Q: What does PBEsol give for MgScGaO4 (space group R3m)?
A: The hole mass (harmonic mean over directions) is 1.454 m_e, the shear modulus (Hill average) is 67.81 GPa, the Young's modulus (Hill average) is 179.1 GPa, the elastic constant C11 is 264.1 GPa and the elastic constant C12 is 137.5 GPa.

Task: estimate the LDA result for ordered Sn0.75Si0.25S2 (space group C2/m).
Answer: hole mass (harmonic mean over directions) 0.628 m_e

Task: estimate the PBE+D3(BJ) result for a sheet of Sn2SSe3 (space group Cm) (3 layers).
Answer: hole mass (harmonic mean over directions) 0.364 m_e

Task: estimate the PBEsol result for HfZrGeSiO8 (space group I-4) (remark: doubtful).
Answer: hole mass (harmonic mean over directions) 1.460 m_e

Task: estimate the LDA result for AlIn2Ga9Se3S9 (space group P31m).
Answer: hole mass (harmonic mean over directions) 0.313 m_e

Task: estimate the PBE+D3(BJ) result for ZrSn3S8 (space group P2/m).
Answer: hole mass (harmonic mean over directions) 0.474 m_e

Task: estimate the PBEsol result for BeZn2S3 (space group P3m1).
Answer: hole mass (harmonic mean over directions) 0.432 m_e

Q: What does LDA give for YGaSc2Al2N6 (space group C2)?
A: The hole mass (harmonic mean over directions) is 0.592 m_e.

Q: What does LDA give for ordered Mg0.5Hg0.5Se (space group P-4m2)?
A: The hole mass (harmonic mean over directions) is 0.141 m_e.

Q: What does PBEsol give for MgGe2O5 (space group P-1) (remark: doubtful)?
A: The hole mass (harmonic mean over directions) is 2.847 m_e.

Q: What does PBE+D3 give for ordered Ga0.375Al0.625As (space group Cm)?
A: The hole mass (harmonic mean over directions) is 0.171 m_e.

Q: What does r2SCAN give for a nanosheet of ZrAsBr (space group P3m1) (1-layer-thick film) (remark: doubtful)?
A: The hole mass (harmonic mean over directions) is 0.854 m_e.